Calculated properties

[r2SCAN] Zn at the bcc Mo Σ17 (530)[001] symmetric tilt grain boundary, solute on the Mo site 3.0 Å away from the interface plane, boundary area of 0.87 nm² per solute atom (remark: this method missed its lab check): solute segregation energy, referenced to a substitutional site in bulk Mo (negative values favour segregation) = -0.29 eV